## gas-phase reaction B(OH)2 → B(OH) + OH
PBE0-D3(BJ) results
B-O distance to the leaving ligand in the reactant: 1.348 Å
total Wiberg-Mayer bond order to the leaving ligand: 1.23
relaxed force constant of the bond that breaks: 651 N/m
Bader charge on the leaving ligand in the reactant: -0.81 e
electronic dissociation energy to unrelaxed fragments: 456 kJ/mol

## gas-phase reaction BF2(OH) → BF2 + OH
PBE0-D3(BJ) results
B-O distance to the leaving ligand in the reactant: 1.346 Å
total Wiberg-Mayer bond order to the leaving ligand: 1.15
relaxed force constant of the bond that breaks: 690 N/m
Bader charge on the leaving ligand in the reactant: -0.78 e
electronic dissociation energy to unrelaxed fragments: 631 kJ/mol

## gas-phase reaction BCl(OH)2 → BCl(OH) + OH
PBE0-D3(BJ) results
B-O distance to the leaving ligand in the reactant: 1.349 Å
total Wiberg-Mayer bond order to the leaving ligand: 1.15
relaxed force constant of the bond that breaks: 666 N/m
Bader charge on the leaving ligand in the reactant: -0.78 e
electronic dissociation energy to unrelaxed fragments: 621 kJ/mol

## gas-phase reaction BBr3(OH2) → BBr3 + H2O
PBE0-D3(BJ) results
B-O distance to the leaving ligand in the reactant: 1.629 Å
total Wiberg-Mayer bond order to the leaving ligand: 0.59
relaxed force constant of the bond that breaks: 119 N/m
Bader charge on the leaving ligand in the reactant: 0.03 e
electronic dissociation energy to unrelaxed fragments: 115 kJ/mol

## the gas-phase reaction B(OMe)3 → B(OMe)2 + OMe
PBE0-D3(BJ) results
B-O distance to the leaving ligand in the reactant: 1.363 Å
total Wiberg-Mayer bond order to the leaving ligand: 1.07
relaxed force constant of the bond that breaks: 614 N/m
Bader charge on the leaving ligand in the reactant: -0.79 e
electronic dissociation energy to unrelaxed fragments: 566 kJ/mol